When a neutral vacancy on the P sublattice (site 2 of 5) in TaNb5AsP5 (P1) (48-atom cell, μi = μi(pure element)) is calculated with r²SCAN, the formation energy is 4.38 eV.
We ran PBEsol on the (110) surface plane of Ti3S (Cmcm) (9.4 Å thick) and found that its surface energy is 2.31 J/m².
We ran r²SCAN on Fe5PtPdNi3 (P4mm) and found that its density of states within about 0.2 eV of the Fermi level is 0.631 states/eV per atom, its spin polarisation near the Fermi level is -54.21 % and its largest spin moment on one atom is 3.079 μB.
We ran RS-DDH on a neutral vacancy on the Cd sublattice (next to 4 S) in Cd5S4Se (I-4) (30 atoms per supercell) (remark: doubtful) and found that its net spin moment of the cell is 2 μB.
When the (100) surface plane of Mg2Pd (I4/mcm) (9.5 Å thick) is calculated with LDA, the density of states within about 0.2 eV of the Fermi level is 0.393 states/eV per atom.
We ran r²SCAN on Zn substituting for Cd in wurtzite CdSe (P63mc) (4.17% Zn) and found that its calculated widest gap near the Fermi level is 1.123 eV and its calculated gap between filled and empty levels is 1.123 eV. Measurements on undoped CdSe (hexagonal, P63mc) find a band gap of 1.74 eV.
We ran HSE06+D3 on a 2D slab of CdAt2 (R-3m) (4 ML) and found that its calculated smallest direct gap is 2.383 eV and its hole mass (harmonic mean over directions) is 0.645 m_e.
We ran HSE06 on Ga7N3Sb4 (R3) and found that its formation energy is -0.04 eV per atom.